When Ag1 Ba2 Sb1 [Fm-3m, no. 225] (+1.5% biaxial strain parallel to (001)) is calculated with GGA-PBEsol, the volume is 35.3 Å³ per atom.

We ran GGA-PBE on C1 Cu3 Hg1 [Pm-3m, no. 221] (+2.4% biaxial strain parallel to (001)) and found that its volume is 13.3 Å³ per atom.

We ran GGA-PBE on beta-germanium nitride [P63/m, no. 176] (+0.5% biaxial strain parallel to (0001)) and found that its volume is 13.0 Å³ per atom.

When O5 Sn1 W1 [Cc, no. 9] (P = 6 GPa) is calculated with r²SCAN, the volume is 11.5 Å³ per atom.